Compound; Symmetry; Method; Result
Sr2InGaN; P2_1/m; r2SCAN+rVV10; "states at the Fermi level per eV per atom of its element (Sr 4d) 0.26; states at the Fermi level per eV per atom of its element (In 5s) 0.018; states at the Fermi level per eV per atom of its element (In 5p) 0.89; states at the Fermi level per eV per atom of its element (Ga 4s) 0.013; states at the Fermi level per eV per atom of its element (Ga 4p) 0.21; states at the Fermi level per eV per atom of its element (N 2p) 0.077"
Ca2PtGe3; P6/mmm; DFT-r2SCAN; "interband ε2 (0.5 eV) 20; interband ε2 (0.75 eV) 26; interband ε2 (1 eV) 23; interband ε2 (1.25 eV) 15; interband ε2 (1.5 eV) 8.7; interband ε2 (2 eV) 15"
C7H5ClN4O; P2_1/c; r2SCAN+rVV10; "electrons per atom (filled shells, N 2p) 3.0; band centre from the valence band top (filled shells, N 2p) -5.77 eV; electrons per atom (filled shells, Cl 3p) 4.9; band centre from the valence band top (filled shells, Cl 3p) -3.74 eV"
Cs2LaNdSe4; P2/m; r2SCAN+rVV10; "nearest neighbours (Nd–Se) 2.98 Å; nearest neighbours (La–Se) 3.02 Å; nearest neighbours (Cs–Se) 3.59 Å"
Li3NiCr3S8; R-3m; DFT-r2SCAN; "nearest neighbours (Ni–S) 2.30 Å; nearest neighbours (Cr–S) 2.40 Å; nearest neighbours (Li–S) 2.58 Å"
C12H7ClFN3; P-1; r2SCAN+rVV10; "elastic constant (C11) 22.4 GPa; elastic constant (C12) 9.0 GPa; elastic constant (C13) 7.9 GPa; elastic constant (C22) 14.4 GPa; elastic constant (C23) 9.0 GPa; elastic constant (C33) 41.5 GPa"
Ba2AgIn2; C2/m; DFT-r2SCAN; "colour CIELAB (L*) 73; colour CIELAB (a*) 5; colour CIELAB (b*) 0.00; colour CIELAB (C*) 5"
CaIr4As12; Im-3; DFT-r2SCAN; formation energy -0.52 eV/atom
Na2ZnCl2F2; C2/m; DFT-r2SCAN; "electron density of states mass 0.45 m_e; effective density of conduction states at 300 K 7.7e+18 per cm³; distance to the next conduction band 3.16 eV; hole mass 1.5 m_e; hole density of states mass 2.9 m_e; effective density of valence states at 300 K 1.2e+20 per cm³"
UCoB4; Pbam; DFT-r2SCAN; "mean Bader charge (U) 1.71 e; mean Bader charge (Co) 0.34 e; mean Bader charge (B) -0.51 e"
Cr2AsO6; P4_2/mnm; r2SCAN+U; formation energy -1.92 eV/atom
K3AuI2; Immm; r2SCAN with spin–orbit coupling; "valence spin splitting 0.00 meV; valence spin splitting coefficient α 0.00 eV Å; conduction spin splitting 0.00 meV; conduction spin splitting coefficient α 0.00 eV Å"